Computed values

When Cs2TlCl5 [#107] is calculated with DFT-HSE06, the formation energy from the elements is -1.50 eV atom⁻¹.

When Ta5WRu4 (110) [#123] (t_film = 4.5 Å) is calculated with DFT-r2SCAN, the mean NN distance is 2.557 angstrom, the distance between the top and bottom atomic planes of the slab is 2.174 angstrom and the minimum interatomic distance is 2.515 angstrom.

We ran DFT-r2SCAN on an As atom occupying a S lattice site in ordered MgS0.25Se0.75 [#31] (1 of 8 replaced) and found that its cell spin magnetic moment is 1 μB and its largest local spin magnetic moment μ_spin is 0.425 μB.

When the (101) surface of FeCu2Al4 [I4/mmm] (11.5 Å film) is calculated with WC, the vacuum work function is 4.36 eV.